First-principles data

Calculations on a bismuth dopant on a niobium site (Bi_{Nb}) in Ba3ZrNb2O9 in P-3m1, No. 164 (dopant: Bi, 16.7%) with DFT (PBEsol) yield an electronic density of states near the Fermi level (within about 0.4 eV) of 0.185 states/eV per atom.
Calculations on a (010)-oriented surface of Ga2AlAs2Sb in Cm, No. 8 (d_slab = 4.2 Å) with DFT-LDA yield an electron affinity χ of 3.83 eV.